Simulation summary

Pt2Se3Te (Pm), 2D slab, 3 layers
functional: DFT (LDA)
remark: doubtful
work function: 4.62 eV

MnFe2CoPt2 (P4mm), (110) slab, 3.7 Å film
functional: PBEsol+SOC
work function: 4.86 eV

Zr3In, (0001) slab, about 10 Å thick, with Pb for the outermost In
functional: HISS
work function: 4.13 eV

CaNiCN (P4/nmm), (100) slab, 5.1 Å film
functional: TM
work function: 3.09 eV

MgZrAg (P4/nmm), (101) slab, 12.6 Å film
functional: DFT (LDA)
work function: 3.64 eV

VMoSi (P-62m), (10-10) slab, 23.0 Å film
functional: DFT-PBEsol
work function: 4.66 eV

BaAuSn (P-6m2), (11-20) slab, 7.3 Å film
functional: SG4
work function: 3.24 eV

AuAgIn, (001) slab, about 9 Å thick, with Ni for the outermost Au
functional: DFT-PBEsol
work function: 4.59 eV

ScHfZr2 (Pnma), (001) slab, 19.2 Å film
functional: v2-sregTM
work function: 3.27 eV

SrNi4P2 (P42/mnm), (001) slab, 8.7 Å film
functional: r2SCAN+rVV10
work function: 3.59 eV

CrRh (P4/mmm), (110) slab, 5.5 Å film
functional: r2SCAN+rVV10
work function: 4.60 eV

Fe4Pt5Ni4 (I4/m), (101) slab, 6.9 Å film
functional: DFT-PBEsol
work function: 4.94 eV

Co3AgCu2 (P3m1), (11-20) slab, 3.8 Å film
functional: optB88-vdW
work function: 4.22 eV

AgCu6 (Immm), (110) slab, 4.2 Å film
functional: DFT (LDA)
work function: 5.09 eV

Ag2ClF2 (Fddd), (001) slab, 4.7 Å film
functional: DFT-HSE06
work function: 6.96 eV

La3Al4Ge2 (C2/m), (010) surface, 4.3 Å film
functional: DFT-HSE06
work function: 3.07 eV